DFT results

| formula | system | method | remark | nearest-neighbour distance dNN of Te (neighbour: Si), charge +2 [angstrom] | displacement of Te from the lattice site in charge state +2 [angstrom] | nearest-neighbour distance dNN of Te (neighbour: Si), charge 0 [angstrom] | displacement of Te from the lattice site in charge state 0 [angstrom] |
|---|---|---|---|---|---|---|---|
| 4H-silicon carbide | substitutional Te on the C site, on the 2a site with 4 Si neighbours at a mean 1.89 Å | r2SCAN | this charge state isn't settled | 2.34 | 0.09 | 2.34 | 0.05 |